{"compound": "2H-WS2", "space_group": "P63/mmc", "system": "Sb on S's site", "method": "DD-RSH-CAM", "nearest-neighbour Sb–W distance, charge state 0 [Å]": 2.71, "off-center distance of the Sb dopant, charge state 0 [Å]": 0.39}